{"compound": "Al4 Cs1 Te2 Y3", "space_group": "P-6m2", "method": "DFT (r2SCAN)", "formation enthalpy [eV per atom]": -0.91}
{"compound": "beta-SO₃", "space_group": "P2₁/c", "method": "DFT (r2SCAN)", "total magnetic moment per atom [μB/atom]": 0.00}